Simulation summary

According to transition-state theory with Eckart tunneling on PBE0-D3(BJ)//ωB97X-D3(BJ), the gas-phase protolysis MoCl4 + (CH3)3CNH2 → Mo((CH3)3CNH)Cl3 + HCl (remark: the same calculation in ωB97M-V missed its lab check on rates) has a log10 of the rate constant in cm³ molecule⁻¹ s⁻¹ (100 °C, high-pressure limit) of -18.5, a log10 of the rate constant in cm³ molecule⁻¹ s⁻¹ (200 °C, high-pressure limit) of -17.7, a log10 of the rate constant in cm³ molecule⁻¹ s⁻¹ (300 °C, high-pressure limit) of -17.1 and a log10 of the rate constant in cm³ molecule⁻¹ s⁻¹ (400 °C, high-pressure limit) of -16.7.